Mo3AlC2 (space group P63/mmc); PET-OMat-S (machine-learned potential); heat of formation: -0.1 eV/atom
SnSi11 (space group P-4m2), +1% biaxial strain in the (001) plane; r²SCAN; V/N: 21 Å³ per atom
Ge6TeSe5 (space group Cm); PBEsol; minimum first-shell coordination distance d_min of Te: 2.806 Å; largest Te–ligand distance in the first coordination shell: 2.995 Å
hcp Ag (space group P63/mmc), -1.2% biaxial strain in the (0001) plane; EAM (force field); frequency of the lowest Γ-point optical mode (negative values denote imaginary frequencies): 75.66 cm^-1
MoB (space group I41/amd), +1% uniaxial strain along [110]; PBEsol; mean transverse normal strain: -0.207 %
CaPb (space group P4/mmm); LDA; heat of formation: -0.7 eV/atom; vs measured: formation enthalpy = -119.66 kJ/mol (298 K)
HfZr2TiSi4 (space group Pmm2), under an applied pressure of 6 GPa; r²SCAN; DOS within ~0.2 eV of EF: 0.363 states/eV per atom
V3Se4 (space group C2/m), ε_biax = -1% in the (001) plane; PBE; DOS within ~0.2 eV of EF: 0.505 states/eV per atom; spin polarisation in the vicinity of the Fermi level: 16.15 %; largest on-site spin moment: 2.174 μ_B